First-principles data

Hf₂Si₀.₅Ni₀.₅ (space group I4/mcm), substitutionally disordered alloy | r2SCAN | mixing enthalpy 44.8 meV per atom | interaction parameter Ω 0.537 eV per shared site | spin magnetisation per atom 0.00 μB/atom | ρ_calc 12.15 g/cc | relative excess volume V^E/V_Vegard 0.6 %